Computed values

According to harmonic transition-state theory on r2SCAN+rVV10//rev-vdW-DF2, the reaction TaCp(CO)4* → Ta(cyclo[CCHCHCHCH])(CO)4* + H* on Al-terminated Al3Ta(110) (remark: the same calculation in rev-vdW-DF2 missed its lab check on barriers) has a log10 of the forward rate constant in s⁻¹ (200 °C) of -1.8, a log10 of the forward rate constant in s⁻¹ (300 °C) of 1.0, a log10 of the forward rate constant in s⁻¹ (400 °C) of 2.9, a log10 of the backward rate constant in s⁻¹ (300 °C, per site at unit coverages) of -2.0 and a log10 of the reaction probability per collision from the gas (300 °C) of -9.6.
At the harmonic transition-state theory on RPBE//rev-vdW-DF2 level, the reaction cyclo[C(CH2CH3)(SiCl3)CHCHCHCH]* → (EtCp)* + SiCl3* on Si-terminated IrSi(011) (axes b < a < c) (remark: only an estimate, as no saddle converged) shows a log10 of the forward rate constant in s⁻¹ (200 °C) of -0.6, a log10 of the forward rate constant in s⁻¹ (300 °C) of 2.1, a log10 of the forward rate constant in s⁻¹ (400 °C) of 4.1, a log10 of the backward rate constant in s⁻¹ (300 °C, per site at unit coverages) of -7.2 and a log10 of the reaction probability per collision from the gas (300 °C) of -17.3.
According to harmonic transition-state theory on r2SCAN+rVV10//rev-vdW-DF2, the O-transfer step from adsorbed CHCO to the W(110) surface, CHCO* → CHC* + O* (remark: the same calculation in rev-vdW-DF2 missed its lab check on barriers) has a log10 of the forward rate constant in s⁻¹ (200 °C) of 4.6, a log10 of the forward rate constant in s⁻¹ (300 °C) of 6.0, a log10 of the forward rate constant in s⁻¹ (400 °C) of 7.1 and a log10 of the backward rate constant in s⁻¹ (300 °C, per site at unit coverages) of -14.2.
According to harmonic transition-state theory on optB88-vdW//rev-vdW-DF2, the reaction Ru(EtCp)2* → Ru(EtCp)* + (EtCp)* on Ru(0001) precovered with 5.0 O per nm² (1.59 nm² cell) (remark: the same calculation in rev-vdW-DF2 missed its lab check on clean surfaces' barriers; a lower path, on which other bonds change too, may exist; the path may rise further; only an estimate, as no saddle converged; may be too fast, as any rise to the separated fragments isn't counted) has a log10 of the forward rate constant in s⁻¹ (200 °C) of -4.7, a log10 of the forward rate constant in s⁻¹ (300 °C) of -1.6 and a log10 of the forward rate constant in s⁻¹ (400 °C) of 0.6.
At the harmonic transition-state theory on optB88-vdW//rev-vdW-DF2 level, the reaction Rh(CH3CH(CH2)CH3)F2* → Rh(CH3CH(CH2)CH3)F* + F* on Al/Rh-terminated RhAl(110) (remark: the same calculation in rev-vdW-DF2 missed its lab check on barriers; further bonds break past the saddle) shows a log10 of the forward rate constant in s⁻¹ (200 °C) of 8.1, a log10 of the forward rate constant in s⁻¹ (300 °C) of 9.0, a log10 of the forward rate constant in s⁻¹ (400 °C) of 9.6 and a log10 of the backward rate constant in s⁻¹ (300 °C, per site at unit coverages) of 6.2.
At the harmonic transition-state theory on optB88-vdW//rev-vdW-DF2 level, Mo(PF2)(PF3)2* → Mo(PF3)2* + PF2* on Mo(110) (remark: the same calculation in rev-vdW-DF2 missed its lab check on barriers) shows a log10 of the forward rate constant in s⁻¹ (200 °C) of 8.1, a log10 of the forward rate constant in s⁻¹ (300 °C) of 8.9, a log10 of the forward rate constant in s⁻¹ (400 °C) of 9.5 and a log10 of the backward rate constant in s⁻¹ (300 °C, per site at unit coverages) of 0.0.
According to harmonic transition-state theory on r2SCAN+rVV10//rev-vdW-DF2, C2H5* → CH3* + CH2* on Rh(211) (remark: the same calculation in rev-vdW-DF2 missed its lab check on barriers; the slab's lower magnetic state isn't used) has a log10 of the forward rate constant in s⁻¹ (200 °C) of 3.1, a log10 of the forward rate constant in s⁻¹ (300 °C) of 4.8, a log10 of the forward rate constant in s⁻¹ (400 °C) of 6.1 and a log10 of the backward rate constant in s⁻¹ (300 °C, per site at unit coverages) of 2.9.
According to harmonic transition-state theory on rev-vdW-DF2, the reaction of adsorbed NH with adsorbed O to give adsorbed OH and adsorbed N on the Si-terminated (110) surface of Mo3Si (remark: this method missed its lab check on barriers) has a log10 of the forward rate constant in s⁻¹ (200 °C, per site at unit coverages) of 6.5, a log10 of the forward rate constant in s⁻¹ (300 °C, per site at unit coverages) of 7.6, a log10 of the forward rate constant in s⁻¹ (400 °C, per site at unit coverages) of 8.4 and a log10 of the backward rate constant in s⁻¹ (300 °C, per site at unit coverages) of 12.7.
At the harmonic transition-state theory on RPBE//rev-vdW-DF2 level, MoO(NH)(OH)Cl(ad) → Mo(NH)(OH)Cl(ad) + O(ad) on β-Mo2N(001) (Mo/N-terminated) (remark: the program warned about an electronic state) shows a log10 of the forward rate constant in s⁻¹ (200 °C) of 0.1, a log10 of the forward rate constant in s⁻¹ (300 °C) of 2.5, a log10 of the forward rate constant in s⁻¹ (400 °C) of 4.2 and a log10 of the backward rate constant in s⁻¹ (300 °C, per site at unit coverages) of 10.6.
According to harmonic transition-state theory on r2SCAN+rVV10//rev-vdW-DF2, the reaction Ta(N(CH3)2)2(NH3)* → Ta(N(CH3)2)2* + NH3* on N-terminated ε-TaN(10-11) (remark: the same calculation in rev-vdW-DF2 missed its lab check on barriers) has a log10 of the forward rate constant in s⁻¹ (200 °C) of 5.9, a log10 of the forward rate constant in s⁻¹ (300 °C) of 7.4, a log10 of the forward rate constant in s⁻¹ (400 °C) of 8.5 and a log10 of the backward rate constant in s⁻¹ (300 °C, per site at unit coverages) of 1.0.
At the harmonic transition-state theory on r2SCAN+rVV10//rev-vdW-DF2 level, the surface reaction Ir(C2H5)F5_ads → Ir(C2H4)F5_ads + H_ads on IrAl(110), Al/Ir termination (remark: the same calculation in rev-vdW-DF2 missed its lab check on barriers; the path may rise further; only an estimate, as no saddle converged; further bonds break past the saddle) shows a log10 of the forward rate constant in s⁻¹ (200 °C) of 11.1, a log10 of the forward rate constant in s⁻¹ (300 °C) of 11.1, a log10 of the forward rate constant in s⁻¹ (400 °C) of 11.1 and a log10 of the backward rate constant in s⁻¹ (300 °C, per site at unit coverages) of 5.3.
According to harmonic transition-state theory on r2SCAN+rVV10//rev-vdW-DF2, the reaction OH* → H* + O* on Si-terminated ZrSi2(021) (axes c < a < b) (remark: the same calculation in rev-vdW-DF2 missed its lab check on barriers) has a log10 of the forward rate constant in s⁻¹ (200 °C) of 1.5, a log10 of the forward rate constant in s⁻¹ (300 °C) of 3.5, a log10 of the forward rate constant in s⁻¹ (400 °C) of 4.9 and a log10 of the backward rate constant in s⁻¹ (300 °C, per site at unit coverages) of -1.9.
At the harmonic transition-state theory on rev-vdW-DF2 level, the reaction chain-C6* → 2 CCC* on Si-terminated PtSi(011) (axes b < a < c) (chain-C6: a chain of bare carbon atoms) (remark: this method missed its lab check on barriers) shows a log10 of the forward rate constant in s⁻¹ (200 °C) of -7.6, a log10 of the forward rate constant in s⁻¹ (300 °C) of -4.3 and a log10 of the forward rate constant in s⁻¹ (400 °C) of -1.9.
At the harmonic transition-state theory on r2SCAN+rVV10//rev-vdW-DF2 level, the reaction CH* → C* + H* on Ni/Si-terminated NiSi(111) precovered with 7.8 Si per nm² (1.16 nm² cell) (remark: the same calculation in rev-vdW-DF2 missed its lab check on clean surfaces' barriers; the surface itself rearranges) shows a log10 of the forward rate constant in s⁻¹ (200 °C) of -6.8, a log10 of the forward rate constant in s⁻¹ (300 °C) of -3.2, a log10 of the forward rate constant in s⁻¹ (400 °C) of -0.8 and a log10 of the backward rate constant in s⁻¹ (300 °C, per site at unit coverages) of 0.0.
At the harmonic transition-state theory on RPBE//rev-vdW-DF2 level, the reaction COH* → OH* + C* on Al-terminated θ-CuAl2(001) shows a log10 of the forward rate constant in s⁻¹ (200 °C) of 7.2, a log10 of the forward rate constant in s⁻¹ (300 °C) of 8.2, a log10 of the forward rate constant in s⁻¹ (400 °C) of 8.8 and a log10 of the backward rate constant in s⁻¹ (300 °C, per site at unit coverages) of -4.4.
At the harmonic transition-state theory on RPBE//rev-vdW-DF2 level, bond cleavage in adsorbed SiH2N(C(CH3)(NCH(CH3)2))(CH(CH3)2) yielding the adsorbates SiHN(C(CH3)(NCH(CH3)2))(CH(CH3)2) and H on CoSi(100) with mixed Co/Si termination shows a log10 of the forward rate constant in s⁻¹ (200 °C) of 10.5, a log10 of the forward rate constant in s⁻¹ (300 °C) of 10.9, a log10 of the forward rate constant in s⁻¹ (400 °C) of 11.2 and a log10 of the backward rate constant in s⁻¹ (300 °C, per site at unit coverages) of 11.9.
At the harmonic transition-state theory on rev-vdW-DF2 level, the reaction AlH(MeCp)* → Al(MeCp)* + H* on Al/Sc-terminated Al3Sc(111) (remark: this method missed its lab check on barriers) shows a log10 of the forward rate constant in s⁻¹ (200 °C) of 11.3, a log10 of the forward rate constant in s⁻¹ (300 °C) of 11.6, a log10 of the forward rate constant in s⁻¹ (400 °C) of 11.9 and a log10 of the backward rate constant in s⁻¹ (300 °C, per site at unit coverages) of 10.1.
At the harmonic transition-state theory on RPBE//rev-vdW-DF2 level, the decomposition of surface-bound CHCN to surface-bound CH and CN on aluminum-terminated RuAl(100) shows a log10 of the forward rate constant in s⁻¹ (200 °C) of -10.0, a log10 of the forward rate constant in s⁻¹ (300 °C) of -6.0, a log10 of the forward rate constant in s⁻¹ (400 °C) of -3.2 and a log10 of the backward rate constant in s⁻¹ (300 °C, per site at unit coverages) of -0.5.
At the harmonic transition-state theory on RPBE//rev-vdW-DF2 level, Al(CH3CH(CH2)CH3)* + H* → Al* + CH3CH(CH3)CH3* on Al/Co-terminated CoAl(110) shows a log10 of the forward rate constant in s⁻¹ (200 °C, per site at unit coverages) of -8.7, a log10 of the forward rate constant in s⁻¹ (300 °C, per site at unit coverages) of -4.9, a log10 of the forward rate constant in s⁻¹ (400 °C, per site at unit coverages) of -2.3 and a log10 of the backward rate constant in s⁻¹ (300 °C, per site at unit coverages) of 4.1.
At the harmonic transition-state theory on rev-vdW-DF2 level, C2H4* → 2 CH2* on N/Ti-terminated TiN(100) (remark: this method missed its lab check on barriers) shows a log10 of the forward rate constant in s⁻¹ (200 °C) of -15.4, a log10 of the forward rate constant in s⁻¹ (300 °C) of -10.6, a log10 of the forward rate constant in s⁻¹ (400 °C) of -7.2, a log10 of the backward rate constant in s⁻¹ (300 °C, per site at unit coverages) of 6.4 and a log10 of the reaction probability per collision from the gas (300 °C) of -22.5.
According to harmonic transition-state theory on optB88-vdW//rev-vdW-DF2, the reaction HN(CH3)2* → N(CH3)2* + H* on Ir(111) (remark: the same calculation in rev-vdW-DF2 missed its lab check on barriers) has a log10 of the forward rate constant in s⁻¹ (200 °C) of 3.6, a log10 of the forward rate constant in s⁻¹ (300 °C) of 5.3, a log10 of the forward rate constant in s⁻¹ (400 °C) of 6.5, a log10 of the backward rate constant in s⁻¹ (300 °C, per site at unit coverages) of 7.3 and a log10 of the reaction probability per collision from the gas (300 °C) of 0.0.
At the harmonic transition-state theory on optB88-vdW//rev-vdW-DF2 level, Rh(CH2CHCH2)3* -> Rh(CH2CHCH2)2(CH2CCH2)* + H* on RhSi(011) with the MnP structure, Si-terminated, in the b < a < c setting (remark: the same calculation in rev-vdW-DF2 missed its lab check on barriers) shows a log10 of the forward rate constant in s⁻¹ (200 °C) of 5.0, a log10 of the forward rate constant in s⁻¹ (300 °C) of 6.5, a log10 of the forward rate constant in s⁻¹ (400 °C) of 7.5, a log10 of the backward rate constant in s⁻¹ (300 °C, per site at unit coverages) of -3.8 and a log10 of the reaction probability per collision from the gas (300 °C) of -0.1.
At the harmonic transition-state theory on r2SCAN+rVV10//rev-vdW-DF2 level, the bond scission of adsorbed SiClOH that gives OH* and SiCl* on Si-terminated MoSi2(112) with the tetragonal crystal structure (remark: the same calculation in rev-vdW-DF2 missed its lab check on barriers; the surface itself rearranges) shows a log10 of the forward rate constant in s⁻¹ (200 °C) of 7.3, a log10 of the forward rate constant in s⁻¹ (300 °C) of 8.2, a log10 of the forward rate constant in s⁻¹ (400 °C) of 8.8 and a log10 of the backward rate constant in s⁻¹ (300 °C, per site at unit coverages) of 6.1.
At the harmonic transition-state theory on RPBE//rev-vdW-DF2 level, cyclo[C(CH2CH3)CH2CH2CH2CH2]* → cyclo[C(CH2CH3)CH2CH2CH2CH]* + H* on Ni-terminated δ-Ni2Si(100) (axes b < a < c) shows a log10 of the forward rate constant in s⁻¹ (200 °C) of 12.9, a log10 of the forward rate constant in s⁻¹ (300 °C) of 12.9, a log10 of the forward rate constant in s⁻¹ (400 °C) of 12.9 and a log10 of the backward rate constant in s⁻¹ (300 °C, per site at unit coverages) of 8.5.
According to harmonic transition-state theory on r2SCAN+rVV10//rev-vdW-DF2, the conversion of adsorbed Ti(N(CH3)2)2Cl2 and AlCl2 species into adsorbed Ti(N(CH3)2)2Cl and AlCl3 species on Al3Ti(110) with Al termination (remark: the same calculation in rev-vdW-DF2 missed its lab check on barriers) has a log10 of the forward rate constant in s⁻¹ (200 °C, per site at unit coverages) of 8.1, a log10 of the forward rate constant in s⁻¹ (300 °C, per site at unit coverages) of 8.9, a log10 of the forward rate constant in s⁻¹ (400 °C, per site at unit coverages) of 9.4 and a log10 of the backward rate constant in s⁻¹ (300 °C, per site at unit coverages) of 6.9.